Simulation summary

Q: What does MACE-MPA-0 (machine-learned potential) give for Mn4Se3Te (Pmm2)?
A: The cell volume per atom is 21.0 Å^3/atom.

Task: estimate the PBE+D3 result for a two-dimensional (2D) nanosheet of TeI (+0.75% in-plane biaxial strain).
Answer: conduction-band effective mass 0.22 mₑ

Q: What does PBE give for PbIn (I-4m2) (remark: doubtful)?
A: The density of states N(E) averaged over approximately E_F ± 0.2 eV is 0.642 states/eV per atom.

Task: estimate the PBE+D3(BJ) result for Sb (Pm-3m).
Answer: avg. Fermi velocity v_F 16.17 10⁵ m/s

Q: What does LDA give for TiNi2Al (Fm-3m)?
A: The cell volume per atom is 12.0 Å^3/atom.

Q: What does PBE give for HgZnSe2 (P3m1) (remark: without LO-TO splitting)?
A: The ω_max(Γ) is 193 cm-1.

Q: What does HSE06 give for a two-dimensional (2D) nanosheet of SbAsSeTe2 (constrained to the SbScSeTe2 lattice) (remark: doubtful)?
A: The E_vac − E_VBM is 5.09 eV.

Task: estimate the PET-OMAD-S (machine-learned potential) result for a two-dimensional (2D) nanosheet of MoReS4 (-0.8% in-plane biaxial strain) (remark: without LO-TO splitting).
Answer: ω_max(Γ) 405 cm-1

Task: estimate the PBE result for Cs2SnGeI6 (P4/m) (-3% uniaxial strain along [001]).
Answer: cell volume per atom 45.5 Å^3/atom

Q: What does PBE+D3(BJ) give for 2H-WSe2 (P63/mmc) (+2.4% biaxial strain in the (0001) plane)?
A: The lowest q = 0 optical phonon frequency ν_opt (minus sign if imaginary) is 24.51 cm-1.

Task: estimate the PBE result for Sr3NbTi2O9 (P4/mmm) (-1.5% biaxial strain in the (001) plane).
Answer: strain component in the direction normal to (001) 0.930 %

Q: What does PBE give for Cs2S3 (Cmc21)?
A: The conduction-band effective mass is 0.71 mₑ.